First-principles data

TiN(001)/monoclinic HfO2(010)/TiN(001) capacitor with excess oxygen (7.5 atoms/nm²), O atom (bonded to 1 Ti at 1.78 Å and 1 Hf at 1.96 Å with an angle of 127°; 1.6 Å into the monoclinic HfO2(010) from the electrode's outer plane) in a stack by LAK ΔSCF on r2SCAN geometries (remark: atoms' shifts narrowly missed their lab check; one small model of the interface; the shift's zero is unsure by a few tenths of an eV) → ΔEB(O 1s) relative to the m-HfO2(010) average taken 3–5.5 Å from the metal electrode -1.23 eV
the gas-phase dissociation SiF2(NHtBu) → SiF2 + NHtBu by r2SCAN-D4//ωB97X-D3(BJ) (remark: not checked against measurements) → dissociation energy at 0 K 2.49 eV